First-principles data

crystal  space group  system  theory  magnetic moment per atom [μB per atom]
ordered Ta0.5Nb0.5VO3  R3  FM state  DFT-PBEsol  0.37